We ran r²SCAN+rVV10 on the reaction GaCl3(g) → GaCl2* + Cl* (dissociative adsorption) at the two atoms of one dimer (bare As and bare As) on clean GaAs(001)-(2×4)β2 (topmost dimer, cell area 2.55 nm²) (remark: this method missed its lab check on barriers) and found that its activation barrier (from the adsorbed state) is 2.67 eV, its transition-state energy (relative to the separated reactants) is 1.01 eV and its reverse barrier is 1.83 eV.
We ran ωB97M-V//r²SCAN+rVV10 on the reaction C2H5O* + H* → EtOH at a full inhibitor layer of ethanol (bound by EtOH + OH* → C2H5O* + H2O; 5.4 per nm²) on amorphous Al$_2$O$_3$ film surface with an areal OH density of 7.2/nm² (supercell area of 1.11 nm²) (remark: r2SCAN+rVV10 missed its lab check on layers' densities and losses; one patch of a glass that a learned potential made; the slab has a lower form) and found that its activation barrier is 0.38 eV, its reaction energy (to the adsorbed products) is 0.00 eV, its reaction energy (to the separated products) is 0.90 eV and its desorption energy of the gaseous product is 0.90 eV.
When the reaction butanal → C4H7O* + H* (by C-H scission) on bare Mo(110) surface (supercell area of 1.12 nm²) is calculated with optB88-vdW//r²SCAN+rVV10 (remark: r2SCAN+rVV10 missed its lab check on barriers), the activation barrier (from the adsorbed state) is 0.30 eV and the transition-state energy (relative to the separated reactants) is -1.96 eV.
When the reaction O-H* + SiH3Cl → O-SiH3* + HCl on amorphous SiO$_2$ film surface with an areal OH density of 4.1/nm² (supercell area of 1.45 nm²) is calculated with HSE06-D3(BJ)//r²SCAN+rVV10 (remark: r2SCAN+rVV10 missed its lab check on barriers; one patch of a glass that a learned potential made; the adsorbed and transition states count from slightly different forms of the surface; the reference surface relaxed to a lower form; the slab has a lower form), the activation barrier (from the adsorbed state) is 1.09 eV.
When the reaction Hf(NEtMe)4 → HfC12H32N4(H)* (in which the surface's O-H bond parts, with what it took from the surface in brackets; Hf(NEtMe)4 = tetrakis(ethylmethylamido)hafnium) at a full inhibitor layer of bis(dimethylamino)dimethylsilane (bound by SiMe2(NMe2)2 + H* → SiC4H12N* + C2H7N; 1.7 per nm²), less one molecule per cell, on amorphous HfO$_2$ film surface with an areal OH density of 6.7/nm² (supercell area of 1.19 nm²) is calculated with rev-vdW-DF2//r²SCAN+rVV10 (remark: not checked against measurements; crowded by its periodic images; one patch of a glass that a learned potential made), the activation barrier (from the adsorbed state) is 0.07 eV.
We ran HSE06-D3(BJ)//r²SCAN+rVV10 on the reaction BH2* → BH* + H* (decomposition of an adsorbed fragment; the group's H moves to a surface Si atom that is three or more bonds from its site, and its B atom bonds to a surface Si atom that is two bonds from its site) at the two atoms of one dimer (Si-BH2 and Si-H) on otherwise clean Si(001)-2×1 with an in-plane strain of +1.5% (surface supercell of 2.44 nm²) (remark: r2SCAN+rVV10 missed its lab check on barriers; a bare dimer is flat rather than buckled in some state; a spin crossing wasn't calculated; on this stretched face a flat dimer may be lower; other bonds change too; the surface rearranged as it relaxed) and found that its activation barrier is 1.98 eV and its reverse barrier is 2.58 eV.
When the reaction SiHCl* → Si* + HCl(g) (elimination from an adsorbed fragment; the group's Cl leaves with one of its own H atoms) bridging the two atoms of one dimer (Ge and Ge) on otherwise H-terminated 1 ML Ge on Si(001)-(2×1) (surface supercell of 2.36 nm²) is calculated with rev-vdW-DF2//r²SCAN+rVV10 (remark: not checked against measurements), the activation barrier is 2.38 eV and the reverse barrier (from the adsorbed products) is 0.41 eV.
We ran optB88-vdW//r²SCAN+rVV10 on the reaction C5H14NSi* + H2O → SiMe3(NMe2) + OH* at a full inhibitor layer of (dimethylamino)trimethylsilane (bound by SiMe3(NMe2) → SiC5H14N* + ½ H2; 2.0 per nm²) on bare W(110) surface (supercell area of 1.48 nm²) (remark: r2SCAN+rVV10 missed its lab check on layers' densities and losses) and found that its activation barrier (from the adsorbed state) is 0.48 eV, its transition-state energy (relative to the separated reactants) is 0.22 eV, its reaction energy (from the separated reactants to the adsorbed products) is -0.80 eV, its reaction energy (from the separated reactants to the separated products) is 0.30 eV, its reaction energy (from the separated reactants to the separated products, with the surface annealed) is 0.02 eV and its desorption energy of the gaseous product is 1.09 eV.